| Crystal | Symmetry | Theory | Result |
|---|---|---|---|
| BaCa2MgPt | P4/mmm | r2SCAN meta-GGA | elastic modulus c$_{11}$ 69.3 GPa; elastic modulus c$_{12}$ 14.8 GPa; elastic modulus c$_{13}$ 13.9 GPa; elastic modulus c$_{33}$ 66.6 GPa; elastic modulus c$_{44}$ 12.7 GPa; elastic modulus c$_{66}$ 12.1 GPa |
| Sc$_{5}$Ir$_{4}$Cu | No. 123 | r2SCAN meta-GGA | interband ε$_{2}$ at 0.5 eV 36; interband ε$_{2}$ at 0.75 eV 57; interband ε$_{2}$ at 1 eV 70; interband ε$_{2}$ at 1.25 eV 44; interband ε$_{2}$ at 1.5 eV 26; interband ε$_{2}$ at 2 eV 11 |